The (10-10) surface of hcp Ba (space group P63/mmc) (15.0 Å film) was studied in MACE-MPA-0 (machine-learned potential), where its surface energy equals 0.3 J m-2.
the tetragonal Al<sub>3</sub>Zn (110) surface (space group P4/mmm, No. 123) (film thickness 10.0 Å) was studied in rMS-RPBEl, where its work function φ equals 4.3 eV.